Computed values

DFT-r2SCAN predicts that hexagonal CaNi4C (space group P6/mmm) has a plasma energy of 2.38 eV, a Fermi-surface rms average of vF of 2.10 ×10⁵ m/s, a bulk resistivity × electron mean free path of 21.7 ×10⁻¹⁶ Ω m², a minimum plasma frequency of 2.16 eV, a largest intraband plasma frequency of 2.77 eV and a resistivity × MFP along the best axis of 14.9 ×10⁻¹⁶ Ω m².